Q: What does rev-vdW-DF2 give for CH adsorbed on Ir(111) precovered with 5.8 O per nm² (1.03 nm² cell)?
A: The shortest C–Ir bond length between adsorbate and surface is 2.01 Å and the C–H bond length in the adsorbate is 1.10 Å.